First-principles data

Within PBE0-D3(BJ)//ωB97X-D3(BJ), AlHBr⁻ formation by electron attachment to gas-phase AlHBr2 with loss of a neutral bromine atom (remark: not checked against measurements) is found to have a 0 K thermochemical limit for the reaction of 2.61 eV.
the process CdI(g) + e⁻ → Cd⁺(g) + I(g) + 2e⁻ was studied in B2GP-PLYP-D3(BJ)//ωB97X-D3(BJ) (remark: not checked against measurements), where its 0 K thermochemical limit for the reaction equals 9.83 eV.
Within ωB97M-V//ωB97X-D3(BJ), the gas-phase dissociative ionization e⁻ + nBuOH → nBu + OH⁺ + 2 e⁻ (parent molecule: 1-butanol) is found to have a 0 K thermochemical limit for the reaction of 16.95 eV.
Within r2SCAN-D4//ωB97X-D3(BJ), the gas-phase dissociative electron attachment e⁻ + HMe-amd → CH3NCCH3 + NHMe⁻ (parent molecule: N,N'-dimethylacetamidine) (remark: not checked against measurements) is found to have a 0 K thermochemical limit for the reaction of 3.38 eV.
the gas-phase dissociative electron attachment e⁻ + Ru(allyl)I → RuI⁻ + allyl was studied in ωB97M-V//ωB97X-D3(BJ) (remark: not checked against measurements), where its 0 K thermochemical limit for the reaction equals 1.48 eV.
Within B2GP-PLYP-D3(BJ)//ωB97X-D3(BJ), the gas-phase dissociative electron attachment e⁻ + InCp → In⁻ + Cp (remark: not checked against measurements; an atom's spin-orbit lowering may be too small) is found to have a 0 K thermochemical limit for the reaction of 3.11 eV.
Within ωB97M-V//ωB97X-D3(BJ), the gas-phase DI channel e⁻ + TeH(SH) → 2e⁻ + Te(SH)⁺ + H (remark: not checked against measurements; a ground state's spin is unsure) is found to have a 0 K thermochemical limit for the reaction of 11.10 eV.
the process SrF(g) + e⁻ → Sr⁺(g) + F(g) + 2e⁻ was studied in B2GP-PLYP-D3(BJ)//ωB97X-D3(BJ) (remark: not checked against measurements), where its 0 K thermochemical limit for the reaction equals 11.13 eV.
OH⁻ formation from Ni(OH)2 by gas-phase DEA with loss of neutral Ni(OH) was studied in PBE0-D3(BJ)//ωB97X-D3(BJ) (remark: not checked against measurements), where its 0 K thermochemical limit for the reaction equals 2.46 eV.
the gas-phase dissociative electron attachment e⁻ + BH2(NEtMe) → BH2⁻ + NEtMe was studied in B2GP-PLYP-D3(BJ)//ωB97X-D3(BJ) (remark: not checked against measurements; a ground state's spin is unsure), where its 0 K thermochemical limit for the reaction equals 5.41 eV.
the gas-phase dissociative electron attachment e⁻ + YMe2(OH) → YMe(OH) + CH3⁻ was studied in ωB97M-V//ωB97X-D3(BJ) (remark: not checked against measurements), where its 0 K thermochemical limit for the reaction equals 2.80 eV.
Within r2SCAN-D4//ωB97X-D3(BJ), the gas-phase dissociative ionization e⁻ + Ir(hfac)(C2H4)2 → Ir(hfac)(C2H4)⁺ + C2H4 + 2 e⁻ (hfac: hexafluoroacetylacetonato) (remark: not checked against measurements) is found to have a 0 K thermochemical limit for the reaction of 10.18 eV.
Within PBE0-D3(BJ)//ωB97X-D3(BJ), the gas-phase dissociative ionization e⁻ + Si(OH)(OMe)3 → Si(OMe)3 + OH⁺ + 2 e⁻ (remark: not checked against measurements) is found to have a 0 K thermochemical limit for the reaction of 18.60 eV.
the gas-phase dissociative ionization e⁻ + SiMe2(OMe) → SiMe2 + OCH3⁺ (rearranged) + 2 e⁻ was studied in r2SCAN-D4//ωB97X-D3(BJ) (remark: not checked against measurements), where its 0 K thermochemical limit for the reaction equals 11.29 eV.
the reaction RuO2(OH)2(g) + e⁻ → RuO(OH)2(g) + O⁻(g) was studied in r2SCAN-D4//ωB97X-D3(BJ) (remark: not checked against measurements; a ground state's spin is unsure), where its 0 K thermochemical limit for the reaction equals 3.11 eV.
Within ωB97M-V//ωB97X-D3(BJ), the As⁻ + F channel of DEA to gaseous AsF (remark: not checked against measurements) is found to have a 0 K thermochemical limit for the reaction of 3.43 eV.
the gas-phase dissociative electron attachment e⁻ + BH2 → BH⁻ + H was studied in ωB97M-V//ωB97X-D3(BJ) (remark: not checked against measurements), where its 0 K thermochemical limit for the reaction equals 3.32 eV.
Within B2GP-PLYP-D3(BJ)//ωB97X-D3(BJ), the gas-phase DI channel e⁻ + SeO(OH) → 2e⁻ + Se(OH)⁺ + O (remark: not checked against measurements) is found to have a 0 K thermochemical limit for the reaction of 13.15 eV.
the gas-phase ion-pair formation e⁻ + Hf(SiH3)(OMe)3 → Hf(OMe)3⁺ + SiH3⁻ + e⁻ was studied in PBE0-D3(BJ)//ωB97X-D3(BJ) (remark: not checked against measurements), where its 0 K thermochemical limit for the reaction equals 7.50 eV.
Within B2GP-PLYP-D3(BJ)//ωB97X-D3(BJ), the gas-phase dissociative electron attachment e⁻ + GeHMeCl → GeHMe⁻ + Cl (remark: not checked against measurements) is found to have a 0 K thermochemical limit for the reaction of 2.38 eV.
the gas-phase dissociative ionization e⁻ + InMe2(OMe) → InMe2⁺ + OCH3 + 2 e⁻ was studied in ωB97M-V//ωB97X-D3(BJ) (remark: not checked against measurements), where its 0 K thermochemical limit for the reaction equals 9.17 eV.
the gas-phase dissociative ionization e⁻ + CoCl(tmeda) → CoCl⁺ + tmeda + 2 e⁻ (tmeda: tetramethylethylenediamine) was studied in B2GP-PLYP-D3(BJ)//ωB97X-D3(BJ) (remark: not checked against measurements), where its 0 K thermochemical limit for the reaction equals 11.26 eV.
Within PBE0-D3(BJ)//ωB97X-D3(BJ), SH⁻ formation from Se(SH)2 by gas-phase DEA with loss of neutral Se(SH) (remark: not checked against measurements) is found to have a 0 K thermochemical limit for the reaction of -0.01 eV.
Within PBE0-D3(BJ)//ωB97X-D3(BJ), the reaction CCl2Br(g) + e⁻ → CClBr(g) + Cl⁻(g) (remark: not checked against measurements) is found to have a 0 K thermochemical limit for the reaction of -0.38 eV.